First-principles data

N5 Ta4 [#87], C bound to the Ta vacancy, C coordinated to 1 N, host N in off-lattice positions; r²SCAN; lowest of the three local vibrational mode energies of C (host atoms fixed) 36 meV; second-lowest of the three local vibrational mode energies of C (host atoms fixed) 96 meV; vibrational quantum hν of C in a rigid host (stiffest of three modes) 171 meV